Neutral v_La in B1 lanthanum monoarsenide (32-atom cell, La-rich) was studied in vdW-DF (remark: doubtful: it includes the strain energy of another functional's geometry), where its formation energy equals 6.30 eV.
Neutral H_i in monoclinic ordered PtGe0.25Si0.75 (Pm, no. 6) (32-atom cell, from the pure elements) was studied in DFT-PBE (remark: doubtful: it includes the strain energy of another functional's geometry), where its formation energy equals 1.55 eV.
Within DFT (LDA), neutral Co_i in hexagonal Co-Al compound Co2Al5 (P63/mmc, no. 194) (28-atom cell, Co-rich) (remark: doubtful: it includes the strain energy of another functional's geometry) is found to have a formation energy of 0.34 eV.
Neutral v_N (site 1 of 2) in orthorhombic Zr4CN3 (Pmmm, no. 47) (32-atom cell, from the pure elements) was studied in DFT-PBE, where its formation energy equals 2.92 eV.
Within WC, neutral O_i in monoclinic scandium orthoniobate (ScNbO4) (P21, no. 4) (24-atom cell, from the pure elements) (remark: doubtful: it includes the strain energy of another functional's geometry) is found to have a formation energy of -0.05 eV.
A neutral Nb-on-Mo antisite (site 1 of 3) in NbMo3CN3 (P3m1) (32-atom cell, from the pure elements) was studied in PET-OMat-S (machine-learned potential), where its formation energy equals -1.37 eV.
A neutral B-on-Fe antisite in Fe2B (I4/mcm) (24-atom cell, Fe-rich) was studied in MACE-MPA-0 (machine-learned potential), where its formation energy equals 2.54 eV.
Neutral Re_Nb in monoclinic niobium rhenium silicide (NbReSi4) (C2/m, no. 12) (36-atom cell, from the pure elements) was studied in DFT-PBE, where its formation energy equals 0.94 eV.
Within DFT-PBE, neutral v_Sn in tetragonal SnSi2Ge3 (I-4m2, no. 119) (30-atom cell, from the pure elements) (remark: doubtful: it includes the strain energy of another functional's geometry) is found to have a formation energy of 0.76 eV.
Within PET-OMat-S (machine-learned potential), neutral In_Ga (site 2 of 4) in monoclinic ordered In0.2Ga0.8P0.8Sb0.2 (Cm, no. 8) (30-atom cell, from the pure elements) is found to have a formation energy of 0.28 eV.
Neutral v_O (6-fold site) in hexagonal lanthanum sesquioxide (30-atom cell, O-rich) was studied in PBE+D3 (remark: doubtful: it includes the strain energy of another functional's geometry), where its formation energy equals 6.45 eV.
Within SevenNet-l3i5+D3(BJ) (machine-learned potential), a neutral Rb vacancy in Rb2CaZnF6 (P4/mmm) (30-atom cell, from the pure elements) is found to have a formation energy of 5.86 eV.
Neutral Va_V in trigonal vanadium tantalum niobium carbide (VTaNbC3) (P3m1, no. 156) (24-atom cell, from the pure elements) was studied in DFT-r2SCAN, where its formation energy equals 4.42 eV.
Within DFT-r2SCAN, a neutral As vacancy (site 1 of 3) in Al5GaNP2As3 (Cm) (36-atom cell, from the pure elements) is found to have a formation energy of 3.01 eV.
Neutral v_Al in rhombohedral dialuminum trisulfide (Al2S3) (R-3c, no. 167) (40-atom cell, S-rich) was studied in PBE+D3(BJ) (remark: doubtful: it includes the strain energy of another functional's geometry), where its formation energy equals 3.09 eV.
Within PET-OMat-S (machine-learned potential), neutral v_Mo (site 2 of 2) in hexagonal molybdenum mononitride (MoN) (P63/mmc, no. 194) (32-atom cell, Mo-rich) is found to have a formation energy of 0.02 eV.
Neutral S_Se in triclinic ordered PbS0.5Se0.25Te0.25 (P-1, no. 2) (32-atom cell, from the pure elements) was studied in DFT-r2SCAN (remark: doubtful: it includes the strain energy of another functional's geometry), where its formation energy equals 0.01 eV.
A neutral Sb-on-Se antisite (next to 1 Bi and 5 Sb) in a sheet of BiSb3Se2Te4 (20-atom cell, from the pure elements) was studied in DFT-r2SCAN (remark: doubtful: it includes the strain energy of another functional's geometry), where its formation energy equals 1.52 eV.
Neutral Bi_Te (site 3 of 4) in monoclinic BiSb3S2Te4 (Cm, no. 8) (30-atom cell, from the pure elements) was studied in PBE+D3(BJ), where its formation energy equals 1.10 eV.
Neutral v_Sb in trigonal ordered GaSb0.25As0.75 (P3m1, no. 156) (32-atom cell, from the pure elements) was studied in DFT (LDA) (remark: doubtful: it includes the strain energy of another functional's geometry), where its formation energy equals 2.50 eV.
Within DFT-PBE, neutral v_Ga in rhombohedral ordered In0.75Ga0.25As0.5Sb0.5 (R3m, no. 160) (32-atom cell, from the pure elements) is found to have a formation energy of 2.23 eV.
Within DFT-r2SCAN, a neutral As vacancy (next to 1 Ga and 3 In) in In3GaP2As2 (P3m1) (32-atom cell, from the pure elements) (remark: doubtful: it includes the strain energy of another functional's geometry) is found to have a formation energy of 2.54 eV.
Within vdW-DF2, neutral v_Zn (site 1 of 4) in rhombohedral zinc monosulfide (ZnS) (R3m, no. 160) (32-atom cell, Zn-rich) (remark: doubtful: it includes the strain energy of another functional's geometry) is found to have a formation energy of 3.53 eV.
Neutral O_i in Na3As-type trisodium antimonide (24-atom cell, Na-rich) was studied in MACE-MPA-0 (machine-learned potential), where its formation energy equals -2.65 eV.